| crystal | space group | system | method | work function [eV] |
|---|---|---|---|---|
| (023) orthorhombic Sc4SeS2 surface | Cmcm | - | r2SCAN+rVV10 | 3.23 |
| (0001) hexagonal BaPtBi surface | P-6m2 | - | r2SCAN+rVV10 | 1.88 |
| Mo2MnB2 | P4/mbm | (310) surface | DFT-r2SCAN | 4.29 |
| (110) orthorhombic Sc2BiTe surface | Pbcm | - | DFT-PBEsol | 3.76 |